Simulation summary

According to PBEsol, V₂Pd₅ (C2/c, #15) has a net spin moment of 0.13 μB/atom. According to PBEsol, Fe₄Ni₃Pt (I4/mmm, #139) has a net spin moment of 1.60 μB/atom. According to PBEsol, Fe₆CoNi (P4/mmm, #123) has a net spin moment of 2.19 μB/atom. At the LDA level, the (110) surface of Hf₃FeRh₂ (P4/mmm, #123) (8.8 Å thick) shows a net spin moment of 0.00 μB/atom.